Simulation summary

| compound | space group | case | functional | min. E_g^dir (G0W0, HSE06 start) [eV] | minimum direct gap minus fundamental gap (G0W0 on HSE06) [eV] | lab value |
|---|---|---|---|---|---|---|
| chalcopyrite CdSiAs2 | I-42d | start: HSE06 | G0W0@HSE06 | 1.66 | 0.00 | band gap 1.55 eV (chalcopyrite, 298 K, direct) |
| MgHgTe2 | I-42d | start: HSE06 | G0W0@HSE06 | 1.96 | 0.00 | - |
| AgCaAs | No. 62 | start: HSE06 | G0W0@HSE06 | 0.36 | 0.00 | - |
| AgAuF4 | I4/mcm | start: HSE06 | G0W0@HSE06 | 5.54 | 0.05 | - |